Q: What does HSE06 on r2SCAN+rVV10 geometries give for antipolar orthorhombic (Pbca) Hf0.5Zr0.5O2 with Y on 12.5% of the cation sites and compensating vacancies on 3.12% of the O sites (clamped to the polar phase's (111) plane at +2% biaxial strain, in its own lowest orientation, one quasi-random Hf14Zr14Y4O62 cell) (remark: not checked against measurements)?
A: The computed bandgap (counting any defect levels) is 5.37 eV.